crystal, symmetry, case, functional, remark, result
CoSc2O, "R-3m, rhombohedral", -2% uniaxial strain along [0001], PBEsol+DMFT, -, largest local d moment surviving at long times in the paramagnet 0.247 μ_B; largest instantaneous d-shell magnetic moment 1.422 μ_B; mass enhancement m*/m 1.281
Mn3Ta5, "P4/mmm, tetragonal", -, MACE-MPA-0 (machine-learned potential), -, modulus of rigidity (Hill average) 98.49 GPa; VRH Young's modulus 262.3 GPa; C11 420.7 GPa; C12 210.7 GPa; C13 174.2 GPa; C33 384.5 GPa
Cr3CP, "Cmcm, orthorhombic", -, r2SCAN, doubtful: it includes the strain energy of another functional's geometry, enthalpy of formation -0.12 eV per atom
Y6Ga2CN, "P4/mmm, tetragonal", -, OFR2, -, enthalpy of formation -0.87 eV per atom
YGa2AlN4, I-4, -, PBEsol, -, average electron effective mass 0.25 m_0
NaLi2AgI4, "Ama2, orthorhombic", -, HSEsol, doubtful: it includes the strain energy of another functional's geometry, energy relative to the ordered I-42m structure -0.761 meV per atom
UCoSb2, "P4/nmm, tetragonal", -, MS0, not the ground state, V/N 20.5 Å^3/atom
BiAs7S12, "Pm, monoclinic", +0.8% biaxial strain in the (010) plane, r2SCAN+D3(BJ), -, strain energy Es 0.342 meV per atom; average in-plane stress (tensile positive) 0.304 GPa
Li3POSe3, Cm, -, r2SCAN, -, enthalpy of formation -1.28 eV per atom
MgCu2SnTe4, "Amm2, orthorhombic", -, r2SCAN, -, D_calc 5.395 g cm⁻³; average distance from each atom to its closest neighbor 2.623 Å; unit-cell edge length a 4.423 Å; cell length b 8.767 Å; c 12.39 Å; average distance from the Sn site to its 4 nearest neighbors 2.861 Å
ordered Mg0.5Zn0.5S, "P1, triclinic", P1 order, HSE06, -, D_calc 3.003 g cm⁻³; average distance from each atom to its closest neighbor 2.375 Å; unit-cell edge length a 6.786 Å; cell length b 7.833 Å; c 7.834 Å
LiYRhSb, "F-43m, cubic", -, SevenNet-0 (machine-learned potential), -, longitudinal sound velocity vl (polycrystalline) 4.416 km s⁻¹; polycrystalline transverse sound velocity 1.751 km s⁻¹; θD from elastic constants 223.2 K
FeNi9Li2, "P4/mmm, tetragonal", -, r2SCAN, -, density of states within about 0.4 eV of the Fermi energy 0.731 states/eV per atom; spin polarization P close to the Fermi level -62.14 %; largest atomic spin magnetic moment 3.106 μ_B
In2Al6As7Bi, P3m1, -, LDA, -, density of states within about 0.4 eV of the Fermi energy 0.148 states/eV per atom
LaCuP, "P63/mmc, hexagonal", on the lattice of LaPdP, WC, -, density of states within about 0.2 eV of the Fermi energy 0.881 states/eV per atom
CH3Cl3Sn, "Pnma, orthorhombic", at 2 GPa, HSE06+D3, -, calculated energy band gap 5.15 eV